WC gives the calcium cadmium telluride Ca2CdTe3 (space group Immm) (on the lattice of Ca2MgTe3) a computed minimum direct band gap of 1.233 eV.
rVV10 gives Ge4SnS4Te (space group R3m) a computed minimum direct band gap of 0.250 eV.
LAK gives Ca2ScO3F (space group P4/nmm) (on the lattice of Sr2ScO3F) a computed minimum direct band gap of 3.849 eV.
B1WC gives the gallium aluminum antimonide GaAlSb2 (space group Pmm2) a computed minimum direct band gap of 1.265 eV.